crystal; space group; functional; electron effective mass [m0]
AsO4Sb; No. 109; DFT (PBEsol); 0.69